Calculated properties

At the r²SCAN+rVV10 with HSE06 band edges level, the hexagonal boron nitride (0001)/t-ZrO2(101) heterojunction shows a valence band offset ΔE_v (positive if lower in ZrO2) of 2.16 eV and a conduction band offset ΔE_c (positive if lower in ZrO2) of 1.99 eV.

According to r²SCAN+rVV10 with HSE06 band edges, the silver aluminum sulfide (110)/strontium sulfide (100) heterojunction has a valence band offset ΔE_v (positive if lower in SrS) of -0.193 eV and a conduction band offset ΔE_c (positive if lower in SrS) of -0.418 eV.

At the r²SCAN+rVV10 with HSE06 band edges level, the t-ZrO2(001)/Rb2HgO2(001) heterojunction shows a valence band offset ΔE_v (positive if lower in Rb2HgO2) of -4.53 eV and a conduction band offset ΔE_c (positive if lower in Rb2HgO2) of -2.24 eV.

According to r²SCAN+rVV10 with HSE06 band edges, the magnesium fluoride (101)/magnesium hydride (101) heterojunction, fit 3 has a valence band offset ΔE_v (positive if lower in MgH2) of -3.71 eV and a conduction band offset ΔE_c (positive if lower in MgH2) of 1.04 eV.

At the r²SCAN+rVV10 with HSE06 band edges level, the Si2CN4(100)/Na3OCl(100) heterojunction shows a valence band offset ΔE_v (positive if lower in Na3OCl) of -0.273 eV and a conduction band offset ΔE_c (positive if lower in Na3OCl) of 1.83 eV.

At the r²SCAN+rVV10 with HSE06 band edges level, P42/mnm CoF2(101) on Pnma GeS(100) shows a valence band offset ΔE_v (positive if lower in GeS) of -2.48 eV and a conduction band offset ΔE_c (positive if lower in GeS) of 0.803 eV.

At the r²SCAN+rVV10 with HSE06 band edges level, the ceria(110)/calcium titanate (001) heterojunction shows a valence band offset ΔE_v (positive if lower in CaTiO3) of 0.955 eV and a conduction band offset ΔE_c (positive if lower in CaTiO3) of 0.507 eV.

At the r²SCAN+rVV10 with HSE06 band edges level, the copper(I) bromide (110)/molybdenum diselenide (0001) heterojunction shows a valence band offset ΔE_v (positive if lower in MoSe2) of 0.0708 eV and a conduction band offset ΔE_c (positive if lower in MoSe2) of 0.857 eV.

According to r²SCAN+rVV10 with HSE06 band edges, the magnesium aluminate (110)/barium stannate (110) heterojunction, fit 2 has a valence band offset ΔE_v (positive if lower in BaSnO3) of -0.475 eV and a conduction band offset ΔE_c (positive if lower in BaSnO3) of 4.21 eV.

At the r²SCAN+rVV10 with HSE06 band edges level, R-3m Bi2Te3(0001) on R-3m AgScO2(01-12) shows a valence band offset ΔE_v (positive if lower in AgScO2) of 0.678 eV and a conduction band offset ΔE_c (positive if lower in AgScO2) of -2.58 eV.

According to r²SCAN+rVV10 with HSE06 band edges, the Ba4As2O(001)/calcium sulfide (100) heterojunction has a valence band offset ΔE_v (positive if lower in CaS) of 1.69 eV and a conduction band offset ΔE_c (positive if lower in CaS) of -0.574 eV.

At the r²SCAN+rVV10 with HSE06 band edges level, F-43m AlSb(111)A on R-3m SnSb2Te4(0001), fit 2 shows a valence band offset ΔE_v (positive if lower in SnSb2Te4) of 0.399 eV and a conduction band offset ΔE_c (positive if lower in SnSb2Te4) of 1.73 eV.

According to r²SCAN+rVV10 with HSE06 band edges, the strontium bismuth tantalate (100)/silicon(110) heterojunction, fit 2 has a valence band offset ΔE_v (positive if lower in Si) of -3.08 eV and a conduction band offset ΔE_c (positive if lower in Si) of -0.464 eV.

At the r²SCAN+rVV10 with HSE06 band edges level, the beryllium sulfide (110)/barium peroxide (001) heterojunction shows a valence band offset ΔE_v (positive if lower in BaO2) of -0.535 eV and a conduction band offset ΔE_c (positive if lower in BaO2) of -0.313 eV.

According to r²SCAN+rVV10 with HSE06 band edges, the zinc selenide (100)/Ba2OTe(001) heterojunction has a valence band offset ΔE_v (positive if lower in Ba2OTe) of 0.375 eV and a conduction band offset ΔE_c (positive if lower in Ba2OTe) of 0.301 eV.

At the r²SCAN+rVV10 with HSE06 band edges level, Pm-3m RbAu(110) on Pm-3m CsAu(110) shows a valence band offset ΔE_v (positive if lower in CsAu) of 0.628 eV and a conduction band offset ΔE_c (positive if lower in CsAu) of -0.262 eV.

At the r²SCAN+rVV10 with HSE06 band edges level, F-43m InP(110) on Fm-3m LaP(100), fit 2 shows a valence band offset ΔE_v (positive if lower in LaP) of -1.08 eV and a conduction band offset ΔE_c (positive if lower in LaP) of 0.229 eV.

At the r²SCAN+rVV10 with HSE06 band edges level, the neodymium niobate (22-1)/silicon(111) heterojunction (remark: 4f levels left out) shows a valence band offset ΔE_v (positive if lower in Si) of -4.11 eV and a conduction band offset ΔE_c (positive if lower in Si) of -0.0416 eV.

At the r²SCAN+rVV10 with HSE06 band edges level, the Ba3P2O8(0001)/tungsten diselenide (0001) heterojunction shows a valence band offset ΔE_v (positive if lower in WSe2) of -0.723 eV and a conduction band offset ΔE_c (positive if lower in WSe2) of 4.92 eV.

At the r²SCAN+rVV10 with HSE06 band edges level, P63/mmc WSe2(0001) on F-43m CdS(110) shows a valence band offset ΔE_v (positive if lower in CdS) of 1.24 eV and a conduction band offset ΔE_c (positive if lower in CdS) of 0.545 eV. Experiment gives the interface of WSe2 with CdS a valence band offset of 0.6 eV (WSe2's edge is the higher, CdS(0001) film on WSe2(0001), photoemission).

At the r²SCAN+rVV10 with HSE06 band edges level, the gallium antimonide (111)B/tungsten diselenide (0001) heterojunction, fit 2 shows a valence band offset ΔE_v (positive if lower in WSe2) of 0.992 eV and a conduction band offset ΔE_c (positive if lower in WSe2) of 0.191 eV.

According to r²SCAN+rVV10 with HSE06 band edges, Cmc21 Sr2Nb2O7(010) on Amm2 KNbO3(010) has a valence band offset ΔE_v (positive if lower in KNbO3) of -0.0960 eV and a conduction band offset ΔE_c (positive if lower in KNbO3) of 0.666 eV.

At the r²SCAN+rVV10 with HSE06 band edges level, the silicon(110)/calcium metaniobate (100) heterojunction, fit 2 shows a valence band offset ΔE_v (positive if lower in CaNb2O6) of 4.01 eV and a conduction band offset ΔE_c (positive if lower in CaNb2O6) of -0.164 eV.

According to r²SCAN+rVV10 with HSE06 band edges, F-43m VFeSb(110) on P63mc PbI2(0001) [4H polytype] has a valence band offset ΔE_v (positive if lower in PbI2) of 1.46 eV and a conduction band offset ΔE_c (positive if lower in PbI2) of 0.706 eV.

At the r²SCAN+rVV10 with HSE06 band edges level, the strontium sulfide (100)/lead selenide (100) heterojunction shows a valence band offset ΔE_v (positive if lower in PbSe) of -1.78 eV and a conduction band offset ΔE_c (positive if lower in PbSe) of 1.33 eV.

At the r²SCAN+rVV10 with HSE06 band edges level, the gallium borate (10-11)/tin dioxide (100) heterojunction shows a valence band offset ΔE_v (positive if lower in SnO2) of -0.258 eV and a conduction band offset ΔE_c (positive if lower in SnO2) of 3.20 eV.

At the r²SCAN+rVV10 with HSE06 band edges level, the boron phosphide (110)/selenium(10-10) heterojunction shows a valence band offset ΔE_v (positive if lower in Se) of -0.544 eV and a conduction band offset ΔE_c (positive if lower in Se) of -0.169 eV.

At the r²SCAN+rVV10 with HSE06 band edges level, the silver copper sulfide (010)/cubic carbon(100) heterojunction shows a valence band offset ΔE_v (positive if lower in C) of 0.467 eV and a conduction band offset ΔE_c (positive if lower in C) of -3.71 eV.

At the r²SCAN+rVV10 with HSE06 band edges level, the SmSF(001)/germanium(100) heterojunction (remark: 4f levels left out) shows a valence band offset ΔE_v (positive if lower in Ge) of -2.62 eV and a conduction band offset ΔE_c (positive if lower in Ge) of -1.26 eV.

According to r²SCAN+rVV10 with HSE06 band edges, the magnesium iodide (0001)/RbHoSe2(0001) heterojunction (remark: 4f levels left out) has a valence band offset ΔE_v (positive if lower in RbHoSe2) of -4.04 eV and a conduction band offset ΔE_c (positive if lower in RbHoSe2) of -2.46 eV.

According to r²SCAN+rVV10 with HSE06 band edges, the barium sulfide (100)/tungsten disulfide (0001) heterojunction has a valence band offset ΔE_v (positive if lower in WS2) of 0.0619 eV and a conduction band offset ΔE_c (positive if lower in WS2) of 1.62 eV.

According to r²SCAN+rVV10 with HSE06 band edges, the cubic zinc sulfide (110)/thorium oxysulfide (001) heterojunction has a valence band offset ΔE_v (positive if lower in ThOS) of 0.442 eV and a conduction band offset ΔE_c (positive if lower in ThOS) of 2.00 eV.